Calculated properties

At the r²SCAN level, Ba4 Bi3 In1 O12 (Im-3m) shows a theoretical band gap with SOC of 0.00 eV.
According to r2SCAN+rVV10, Ta2 Te3 (C2/m) has a theoretical band gap with SOC of 0.00 eV.